Task: estimate the DFT-HSE06 result for a Pt dopant on a Ge site in α-quartz GeO2.
Answer: distance between Pt and its nearest neighbor O in the -2 charge state 2.00 Å and off-centre displacement of the Pt atom at charge -2 0.10 Å